DFT results

gaseous SiH3SiHN(CH(CH3)2)2 was studied in ωB97M-V//ωB97X-D3(BJ) (remark: not checked against measurements), where its adiabatic ionization potential equals 5.73 eV. gaseous Hf(NEtMe) (name: (ethylmethylamido)hafnium) was studied in B2GP-PLYP-D3(BJ)//ωB97X-D3(BJ) (remark: not checked against measurements), where its adiabatic ionization potential equals 5.74 eV. gaseous SiHCl2I (name: dichloroiodosilane) was studied in r2SCAN-D4//ωB97X-D3(BJ), where its adiabatic ionization potential equals 9.63 eV. gaseous NiCl2(C2H4) (name: dichloro(ethylene)nickel) was studied in CCSD(T)//ωB97X-D3(BJ) (remark: not checked against measurements; spin-contaminated), where its adiabatic IP (cation undergoes rearrangement) equals 9.27 eV. Within PBE0-D3(BJ)//ωB97X-D3(BJ), gaseous CCl4 (name: carbon tetrachloride) (remark: not checked against measurements) is found to have an IE_ad (cation made up of loosely associated fragments) of 10.68 eV, an adiabatic electron affinity with substantial bond lengthening in the anion of 1.17 eV and a negative-ion vertical detachment energy (ion considerably stretched) of 2.93 eV. Within ωB97M-V//ωB97X-D3(BJ), gaseous CF3OCHF2 (name: difluoromethyl trifluoromethyl ether) (remark: the ion is at best metastable) is found to have an adiabatic ionization potential of 12.57 eV. gaseous SiHNH was studied in ωB97M-V//ωB97X-D3(BJ) (remark: not checked against measurements), where its adiabatic IP (cation undergoes rearrangement) equals 5.77 eV. gaseous SI (name: sulfur monoiodide) was studied in PBE0-D3(BJ)//ωB97X-D3(BJ), where its adiabatic ionization potential equals 8.97 eV. Within PBE0-D3(BJ)//ωB97X-D3(BJ), gaseous SnCl2(NEtMe) (name: dichloro(ethylmethylamido)tin) (remark: not checked against measurements; the ion is at best metastable) is found to have an adiabatic ionization potential of 7.92 eV. gaseous GaClI2 (name: chlorodiiodogallium) was studied in PBE0-D3(BJ)//ωB97X-D3(BJ) (remark: not checked against measurements), where its adiabatic ionization potential equals 9.46 eV and its adiabatic EA equals 2.11 eV. gaseous Pt(OH)2 (name: dihydroxoplatinum) was studied in ωB97M-V//ωB97X-D3(BJ) (remark: not checked against measurements; a ground state's spin is unsure), where its adiabatic ionization potential equals 9.65 eV, its vertical EA equals 2.17 eV and its adiabatic EA equals 2.44 eV. Within ωB97M-V//ωB97X-D3(BJ), gaseous Mn(OH)(CO)2 (name: dicarbonyl(hydroxo)manganese) (remark: not checked against measurements; a ground state's spin is unsure) is found to have an adiabatic ionization potential of 6.47 eV. gaseous CoOCl (name: chlorooxocobalt) was studied in B2GP-PLYP-D3(BJ)//ωB97X-D3(BJ) (remark: not checked against measurements; the double hybrid and the other functionals disagree; a ground state's spin is unsure; spin-contaminated; an electronic state is unsure), where its adiabatic ionization potential equals 12.20 eV. gaseous BI2 (name: boron diiodide) was studied in PBE0-D3(BJ)//ωB97X-D3(BJ), where its adiabatic ionization potential equals 6.89 eV. gaseous Nb(NtBu) (name: (tert-butylimido)niobium) was studied in B2GP-PLYP-D3(BJ)//ωB97X-D3(BJ) (remark: not checked against measurements), where its adiabatic ionization potential equals 6.39 eV. Within PBE0-D3(BJ)//ωB97X-D3(BJ), gaseous InI (name: indium monoiodide) (remark: not checked against measurements; the ion may have a lower form) is found to have an adiabatic ionization potential of 8.71 eV. gaseous CF3CH2CHF2 (name: 1,1,1,3,3-pentafluoropropane) was studied in PBE0-D3(BJ)//ωB97X-D3(BJ) (remark: the ion is at best metastable), where its adiabatic ionization potential equals 11.83 eV. gaseous Ni(MeCp) (name: (methylcyclopentadienyl)nickel) was studied in r2SCAN-D4//ωB97X-D3(BJ) (remark: a ground state's spin is unsure), where its adiabatic ionization potential equals 6.37 eV. gaseous (CF3)2CFC(O)CF2 was studied in ωB97M-V//ωB97X-D3(BJ) (remark: not checked against measurements), where its adiabatic ionization potential equals 9.29 eV. Within ωB97M-V//ωB97X-D3(BJ), gaseous AlBr2(NHMe2) (name: dibromo(dimethylamine)aluminium) (remark: not checked against measurements) is found to have an adiabatic ionization potential of 5.70 eV. gaseous CFClI2 (name: chlorofluorodiiodomethane) was studied in ωB97M-V//ωB97X-D3(BJ) (remark: not checked against measurements), where its adiabatic IP (cation undergoes rearrangement) equals 9.36 eV, its vertical EA equals 0.80 eV, its adiabatic EA equals 1.70 eV and its vertical detachment energy of the anion equals 2.71 eV. gaseous WFCl2 (name: dichlorofluorotungsten) was studied in CCSD(T)//ωB97X-D3(BJ) (remark: not checked against measurements; a ground state's spin is unsure), where its adiabatic ionization potential equals 8.32 eV, its adiabatic EA equals 1.52 eV and its vertical detachment energy of the anion equals 2.43 eV. Within ωB97M-V//ωB97X-D3(BJ), gaseous CH3C(CH2)C(CH)CH3 (remark: not checked against measurements) is found to have an adiabatic IP (cation undergoes rearrangement) of 6.06 eV. Within CCSD(T)//ωB97X-D3(BJ), gaseous FeOCl (name: chlorooxoiron) (remark: not checked against measurements; a ground state's spin is unsure; spin-contaminated) is found to have an adiabatic ionization potential of 10.38 eV.